Calculated properties

Formula & Symmetry & Method & Result \\
\hline
rhombohedral Hf2NbFe8Al & R3m & r2SCAN & Hf 5d contribution to N(E_F) in states per eV per Hf atom 0.40; Nb 4d contribution to N(E_F) in states per eV per Nb atom 0.65; Fe 3d contribution to N(E_F) in states per eV per Fe atom 0.48; Al 3p contribution to N(E_F) in states per eV per Al atom 0.30 \\
orthorhombic TiVRh2 & Amm2 & r2SCAN & unsigned quadrupole coupling constant (QCC) of V 1.67 MHz; highest pure quadrupole resonance frequency of vanadium 0.344 MHz; principal EFG component V_zz at the Rh site -2.80 ×10²¹ V/m²; electric field gradient asymmetry η at the rhodium nucleus 0.50 \\
C12H15N2O4Re & P-1 & r2SCAN+rVV10 & Bader partial charge averaged over N sites -1.32 e; Bader partial charge averaged over H sites 0.09 e; Bader partial charge averaged over Re sites 2.89 e; Bader partial charge averaged over C sites 0.19 e; Bader partial charge averaged over O sites -0.95 e \\
orthorhombic SrEuCu2Sn4 & Amm2 & r2SCAN & principal EFG component V_zz at the Sr site -1.91 ×10²¹ V/m²; electric field gradient asymmetry η at the strontium nucleus 0.89; unsigned quadrupole coupling constant (QCC) of Sr 14.1 MHz; highest pure quadrupole resonance frequency of strontium 2.19 MHz; principal EFG component V_zz at the Eu site 3.99 ×10²¹ V/m²; electric field gradient asymmetry η at the europium nucleus 0.76 \\
monoclinic Li3YBr4Cl2 & C2 & r2SCAN+rVV10 & heat of formation -2.04 eV atom⁻¹ \\
C6H14N4O2 & C2/c & r2SCAN+rVV10 shifted to the HSE06 gap & energy at which direct absorption first reaches 1 per micrometre 6.82 eV; computed energy difference ΔE (absorption onset minus band gap) 0.13 eV; energy at which direct absorption first reaches 10 per micrometre 6.94 eV; α at 589 nm (direct transitions only) 0.00 per μm; ideal solar conversion efficiency of a 0.5 micron thick PV cell without phonon-assisted absorption 0.0 % \\
monoclinic KPuGeO5 & C2/c & r2SCAN & m(Pu) 2.71 μB \\
monoclinic Cs2LaInBr6 & P2_1/c & r2SCAN & E_g (r2SCAN, no SOC) 3.15 eV \\
orthorhombic Y2ScZn2 & Immm & r2SCAN & ρλ figure of merit along the worst transport axis 31.7 ×10⁻¹⁶ Ω m²; charge-current spin polarization P_j 5 % \\
TaMn2 & P63/mmc & r2SCAN & density of states at the Fermi level 0.78 per eV per atom \\
monoclinic Ni2In9 & P2/m & r2SCAN & heat of formation -0.03 eV atom⁻¹ \\
orthorhombic GaGeI3 & Cmcm & r2SCAN+rVV10 & principal EFG component V_zz at the Ga site 1.95 ×10²¹ V/m²; electric field gradient asymmetry η at the gallium nucleus 0.11; unsigned quadrupole coupling constant (QCC) of Ga 8.07 MHz; highest pure quadrupole resonance frequency of gallium 4.04 MHz; principal EFG component V_zz at the Ge site 1.36 ×10²¹ V/m²; electric field gradient asymmetry η at the germanium nucleus 0.01 \\
triclinic C11H19ClNNbOSi & P-1 & r2SCAN+rVV10 & incompressibility 10 GPa \\
cubic perovskite LiEuH3 & - & HSE06 & computed direct band gap 1.62 eV \\
monoclinic Y2Au2Ga3 & C2/m & r2SCAN & density of states at the Fermi level with spin-orbit coupling 0.30 per eV per atom \\
RhCmO3 & Pnma & r2SCAN & absolute local spin moment on curium including SOC 6.14 μB \\